Computed values

At the r²SCAN with a full core hole level, the mean spectrum of 8 random O atoms in low-density non-crystalline InGaZnO4 (mass density 4.75 g/cm³) (defect-free quenched configuration #6, spectral broadening 1 eV, measured ZnO peak used as the energy calibration standard) (remark: not checked against measurements; a learned potential made the glass) shows a peak absorption cross section at the oxygen K edge (1st peak out of 2) of 0.87 Mb and an O K-edge absorption cross section at the 2nd of 2 peaks of 0.71 Mb.